First-principles data

We ran r2SCAN+rVV10 on CH4 adsorbed on bare WC(0001), ending in W (coverage 1.14 per nm², intact) and found that its closest bonding distance of adsorbate H to surface W is 2.62 Å and its largest change in C–H bond distance upon adsorption is 0.011 Å.